Simulation summary

dissociation of Al(CH$_{3}$CH(CH$_{2}$)CH$_{3}$)Cl$_{2}$* into Al(CH$_{3}$CH(CH$_{2}$)CH$_{3}$)Cl* and Cl* on Al-terminated NiAl(100); r2SCAN+rVV10//rev-vdW-DF2 (remark: the same calculation in rev-vdW-DF2 missed its lab check); forward barrier E$_{a}$,fwd, referenced to the adsorbed reactant: 0.29 eV; apparent activation energy relative to the gas-phase reactant: -2.59 eV
BHI$_{2}$* → BHI* + I* on Mo(111); harmonic transition-state theory on optB88-vdW//rev-vdW-DF2 (remark: the same calculation in rev-vdW-DF2 missed its lab check on barriers; the saddle is mainly another motion than the bond's breaking; a reactant or product has no intact minimum; further bonds break past the saddle); log10 of the forward rate constant in s⁻¹ at 200 °C: 12.2; log10 of the forward rate constant in s⁻¹ at 300 °C: 12.2; log10 of the forward rate constant in s⁻¹ at 400 °C: 12.3; log10 of the reaction probability per incident gas molecule at 300 °C: 0.0
InGaZnO4 (space group P2/m), Hf on In's site next to interstitial F, with its cations ordered, on the In site with 6 O neighbours at a mean 2.19 Å, net spin 0 μB at charge +2 and 1 μB at charge +1; DFT (r2SCAN) (remark: the same atoms are lower as another defect; a lower electronic state was found; one charge would lose its carrier to a band; from an extrapolated curve; such values missed their lab check); relaxation energy in charge state +1, from the equilibrium geometry of charge state +2: 3.28 eV
amorphous AlF$_{3}$ (a-AlF$_{3}$), ligand transfer F* + Hacac → acac* + HF, which hands acac to a top Al atom (originally bonded to 5 F), surface area of 1.39 nm² per cell; r2SCAN+rVV10 (remark: not checked against measurements; one site of one small amorphous model; the product has a lower form); energy of the separated products relative to the separated reactants: 0.76 eV; reaction energy of the product desorption step: 1.85 eV
the aqueous equilibrium [Ge(OH)5]⁻ + C6H6O3 ⇌ [Ge(C6H5O3)(OH)4]⁻ + H2O, ligand, in any protonation state: maltolate; ωB97M-V/SMD//B3LYP-D4 with 12 explicit outer waters plus a DLPNO-CCSD(T) correction found without them (remark: not checked against measurements, and ωB97M-V/SMD's mean absolute error on binding constants is 2.5 log units); log10 equilibrium constant (25 °C): 7.6
WF6 adsorbed on bare β-Si3N4(10-10), coverage 0.76 per nm², reacted: split into WF4 (on N) and 2 × F (on Si), 2 W-F bonds opened; RPBE-D3//r2SCAN+rVV10 (remark: not checked against measurements; other products may be lower); reactive adsorption energy E$_{ads}$ vs. gas-phase adsorbate (more negative = stronger binding): -6.33 eV
pristine aluminum (111) substrate, intact adsorbed C2H4, adsorbate coverage of 0.91 per nm²; r2SCAN on r2SCAN+rVV10 geometries; adsorbate-modified work function: 4.11 eV
interstitial Si near the interface of HfO2/SiO2 on Si(001), 2.6 Å into the amorphous SiO2 from interface 1, the upper (001) face of Si against SiO2, bonded to 2 O at charge +2, bonded to 1 O + 2 Si at charge -2; hybrid DFT (HSE06) (remark: one site in one model; one charge is only metastable; includes a wider rearrangement of the stack; the defect moves or rebonds away from this site; this method missed its lab check; includes rebonding); offset ΔQ of the potential energy minima in the configuration coordinate diagram, 0/-1: 24.4 amu^½ Å
indium zinc oxide (amorphous, 1 In per 2 Zn), Zn atom (bonded to 4 O; 3.53 Å from the defect) at interstitial H (charge -1; as H on metal; nearest metals Zn at 1.6 Å, In at 2.2 Å, Zn at 2.4 Å, Zn at 3.1 Å and In at 3.3 Å); LAK on r2SCAN geometries (remark: such values missed their lab check; a learned potential made the glass; usually not the lowest form at this charge); C_Q(⁶⁷Zn): 29.9 MHz
splitting of surface-bound MoN(PF$_{3}$)$_{3}$ into surface-bound Mo(PF$_{3}$)$_{3}$ and one nitrogen adatom on the (001) face of beta-Mo$_{2}$N terminated by molybdenum and nitrogen; harmonic transition-state theory on r2SCAN+rVV10//rev-vdW-DF2 (remark: the same calculation in rev-vdW-DF2 missed its lab check on barriers); log10(k$_{rev}$/s⁻¹) at 300 °C, per site at unit coverages: 8.9
interstitial O in amorphous In-Ga-Zn oxide (In:Ga:Zn = 3:1:1), charge -1, with O bonded to Ga at 1.93 Å, In at 2.04 Å, In at 2.11 Å; DFT (r2SCAN) (remark: a learned potential made the glass); atoms-in-molecules (AIM) charge on that oxygen atom: -1.20 e
pristine Rh(111) slab, band of the up-and-down vibration of H bonded to three Rh (mixed with the in-plane vibration of H bonded to three Rh; 3 modes per cell) at the reacting site before the step SiH3* → SiH2* + H* (earlier: SiH4 dissociates at its bond to H), in-plane cell area of 1.0 nm²; DFT (PBEsol) (remark: not checked against measurements; two H had left the Si atom beforehand, which the equation doesn't show); per-cell infrared absorption intensity for light polarized normal to the surface: 0.0 km/mol
pristine Cu(111) slab, band of the rock of CH3 bonded to N (the highest in wavenumber of 3 such; one mode per cell) at the reacting site after the step SiMe3(NMe2) → SiMe3* + NMe2*, in-plane cell area of 0.9 nm²; DFT (PBEsol) (remark: such values missed their lab check in r2SCAN+rVV10; the product may have lower forms); harmonic normal-mode frequency: 1163 cm^-1
Mn at the coincidence interface of Ru(0001) with bcc Ta(110), one solute atom per 0.76 nm², matched at 6:5 surface cells, rotated by 19.5°, Ta strained by 0.2% and -1.8%; DFT (r2SCAN) (remark: this method missed its lab check; an idealized interface, with no sites tried inside the Ta; the conductor would break within itself first); effect of solute on work of separation, per solute atom, Rice-Wang (positive = cohesion-enhancing, negative = embrittling), Ru-side fracture surface carrying the solute: -0.51 eV; change in work of separation per unit area (solute on the Ru fracture surface): -0.11 J/m^2
amorphous phase of In-Ga-Zn-O with 2:1:3 cation stoichiometry, O atom (bonded to 3 In and 1 Ga; to 3 In without the defect; 3.11 Å from the defect) at interstitial H (charge -1; as a hydroxyl; nearest metals Zn at 2.5 Å, In at 2.5 Å, Zn at 2.5 Å, Zn at 2.6 Å and In at 2.7 Å); DFT (r2SCAN) (remark: such values missed their lab check; a learned potential made the glass; it may ionize in a larger cell; metals trap two of the electrons, and in HSE06 such forms are almost never as stable as charge +1); ¹⁷O C_Q: -2.18 MHz; η (EFG): 0.47
α-cristobalite SiO2(101) with 4.9 single silanols per nm², O atom (bonded to C and In; accepting 2 H bonds from O) of intact adsorbed InMe2(OiPr), coverage 0.61 per nm²; r2SCAN ΔSCF on r2SCAN+rVV10 geometries (remark: not checked against measurements; at best metastable, as a reacted form is lower); core-level O 1s binding-energy shift (relative to O bonded to C and In in gaseous InMe2(OiPr)): 0.82 eV; initial-state part of the O 1s shift (relative to O bonded to C and In in gaseous InMe2(OiPr)): 1.41 eV; final-state (screening) part of the O 1s shift (relative to O bonded to C and In in gaseous InMe2(OiPr)): -0.59 eV
oxygen vacancy with incorporated nitrogen near the interface between amorphous SiO$_{2}$ and the amorphous InGaZnO$_{4}$ beneath it, z = 6.3 Å into amorphous InGaZnO$_{4}$, with z = 0 at interface 2; hybrid DFT (HSE06) (remark: one site in one model; not checked against measurements); binding energy E$_{b}$ referenced to an isolated N atom, positive for a bound state, with the defect charge unchanged at 0: 3.73 eV
H-terminated Si(100)-(2×1) with one H per dimer atom, reaction Si-H* + Sb(NMe2)3 → Si-Sb(NMe2)2* + HNMe2 (ligand exchange on a hydrogen-ended surface), A = 1.18 nm² per surface cell; HSE06-D3(BJ)//r2SCAN+rVV10 (remark: not checked against measurements); activation barrier relative to the adsorbed state: 0.54 eV; apparent barrier referenced to separated reactants: -0.30 eV; reverse activation barrier measured from the adsorbed final state: 0.52 eV
O$_{3}$ on F-terminated TiN(111), with a full F layer occupying the next N layer's sites, coverage 1.08 per nm², reacted: split into O2 (on Ti) and O (on Ti), 1 O-O bond opened; r2SCAN+rVV10 (remark: not checked against measurements; an idealized termination; other products may be lower); reactive adsorption energy E$_{ads}$ vs. gas-phase adsorbate (more negative = stronger binding): -7.81 eV
hydroxyl-terminated α-Al$_{2}$O$_{3}$(0001) (15.3 μ-OH/nm²), band of the bend of OH bonded to three Al (the higher in wavenumber of 2 such; one mode per cell) at the reacting site after the step O-SiMe3* + Al2Me6 → O-Al2Me5* + SiMe4 (earlier: SiMe3(NMe2) binds at O-H and loses NMe2 as HNMe2), in-plane cell area of 1.4 nm²; r2SCAN+rVV10 (remark: not checked against measurements; the product may have lower forms); per-cell infrared absorption intensity for light polarized normal to the surface: 26 km/mol
gaseous NbCl5(OH2), name: aquapentachloroniobium; binary-encounter-Bethe (BEB) theory on G0W0 levels//ωB97X-D3(BJ) (remark: not checked against measurements); total electron ionization cross section at 100 eV: 23.4 Å²; total electron ionization cross section at 200 eV: 18.2 Å²; total electron ionization cross section at 500 eV: 10.5 Å²; total electron ionization cross section at 1000 eV: 6.34 Å²
anatase TiO$_{2}$(001) ALD starting surface with 4.7 terminal hydroxyls (OH) per nm², reaction OH* + H2S → SH* + H2O (surface group's replacement), A = 1.28 nm² per surface cell; rev-vdW-DF2//r2SCAN+rVV10 (remark: not checked against measurements); reactant adsorption energy (negative if bound): -0.44 eV; reaction energy with both reactants and products at infinite separation: 0.60 eV; overall reaction energy at the best site found, separated reactants to separated products: 0.45 eV; energy of the adsorbed products relative to the separated reactants, before desorption: 0.16 eV; E$_{des}$ (product): 0.45 eV
ordered Mg$_{0.75}$Cd$_{0.25}$Te (space group P$\bar{4}$3m), substitutional Pd on the Cd site (PdCd), ordered compound, μ$_{i}$ set to the pure elements; rev-vdW-DF2 with HSE06 band edges (remark: not checked against measurements); midgap formation energy: 2.00 eV; most stable charge state with the Fermi level at midgap: -1 e
reaction Hf(NH3)Cp2Cl* → HfCp2Cl* + NH3* on Hf/N-terminated HfN(100); optB88-vdW//rev-vdW-DF2 (remark: this method puts whole depositions too far uphill); reaction energy E$_{rxn}$, non-interacting separate adsorbates: -1.50 eV